Compound	Case	Theory	Mean bond distance of the stretching bonds [Å]	Longitudinal Cartesian force constant between the bonded atoms [eV/Å²]	Contrib. of named motion to band [%]
α-cristobalite SiO2(101) with 4.9 single silanols per nm²	band of the Si-O stretch of O bonded to Hf and Si (mixed with the Hf-O stretch of O bonded to Hf and Si; one mode per cell) at the reacting site before the step O-Hf(NEtMe)(OH)2* + H2O → O-Hf(OH)3* + HNEtMe (earlier: Hf(NEtMe)4 binds at O-H and loses NEtMe as HNEtMe, then H2O replaces the grafted group's NEtMe with OH, releasing HNEtMe (twice)), 1.6 nm² cell	r²SCAN+rVV10	1.602	27.5	58